- La2Ni3Si2 (C2/m): r²SCAN imaginary part of the interband dielectric function at 0.5 eV 58, imaginary part of the interband dielectric function at 0.75 eV 44, imaginary part of the interband dielectric function at 1 eV 32, imaginary part of the interband dielectric function at 1.25 eV 25, imaginary part of the interband dielectric function at 1.5 eV 22, imaginary part of the interband dielectric function at 2 eV 19
- RaSn2Cl6 (C2/m): r2SCAN + spin-orbit coupling spin-orbit-induced spin splitting in the valence band 0.00 meV, spin-splitting coefficient αVB 0.00 eV Å, CB spin splitting 0.00 meV, k-linear conduction-band spin-splitting coefficient 0.00 eV Å